Calculated properties

[r2SCAN+U shifted to the HSE06 gap] Fe(SO₄)₂ [#1]: index of refraction at 13° to the a-axis for a wavelength of 589 nm = 1.60, real part of the refractive index at 589 nm with the electric field 42° off the b axis = 1.73, refractive index (589 nm, 42° from c) = 1.96
[r2SCAN shifted to the HSE06 gap] BiScO₄ [#13]: refractive index (589 nm, 37° from c) = 2.27, nb(589 nm) = 2.33, index of refraction at 38° to the a-axis for a wavelength of 589 nm = 2.41
[r2SCAN+rVV10 shifted to the HSE06 gap] C₁₄H₁₄ClN [#2]: real part of the refractive index at 589 nm with the electric field 12° off the b axis = 1.59, index of refraction at 43° to the a-axis for a wavelength of 589 nm = 1.95, refractive index (589 nm, 40° from c) = 2.13
[r2SCAN shifted to the HSE06 gap] Dy₂ReO₅ [#87]: real part of the refractive index at 589 nm with the electric field perpendicular to c = 2.49, index of refraction along c at a wavelength of 589 nm = 2.68
[r2SCAN+rVV10 shifted to the HSE06 gap] Zn4MnTe4Se [I-4]: real part of the refractive index at 589 nm with the electric field perpendicular to c = 2.94, index of refraction along c at a wavelength of 589 nm = 2.93
[r2SCAN+rVV10 shifted to the HSE06 gap] Rb₃Ac₂USe₆ [#12]: nb(589 nm) = 2.08, index of refraction for a-polarized light (589 nm) = 2.10, refractive index n for 589 nm light polarised normal to (001) = 2.13
[r2SCAN+rVV10 shifted to the HSE06 gap] C14H8CuF4N4O4 [P-1]: real part of the refractive index at 589 nm with the electric field 37° off the b axis = 1.53, refractive index (589 nm, 9° from c) = 1.79, index of refraction at 33° to the a-axis for a wavelength of 589 nm = 1.85
[r2SCAN shifted to the HSE06 gap] BaMgB₂O₅ [#5]: refractive index (589 nm, 39° from c) = 1.60, nb(589 nm) = 1.66, index of refraction at 31° to the a-axis for a wavelength of 589 nm = 1.67
[r2SCAN+rVV10 shifted to the HSE06 gap] Ga4SnTe7 [Pc]: index of refraction for a-polarized light (589 nm) = 3.48, nb(589 nm) = 3.56, refractive index n for 589 nm light polarised normal to (001) = 3.80
[r2SCAN+rVV10 shifted to the HSE06 gap] MgIn2Te4 [P-42m]: real part of the refractive index at 589 nm with the electric field perpendicular to c = 3.20, index of refraction along c at a wavelength of 589 nm = 3.30
[r2SCAN shifted to the HSE06 gap] Na₃Al(BO₃)₂ [#164]: real part of the refractive index at 589 nm with the electric field perpendicular to c = 1.58, index of refraction along c at a wavelength of 589 nm = 1.55
[r2SCAN+rVV10 shifted to the HSE06 gap] CsTl₂Sb₂Cl₉ [#164]: real part of the refractive index at 589 nm with the electric field perpendicular to c = 2.28, index of refraction along c at a wavelength of 589 nm = 2.29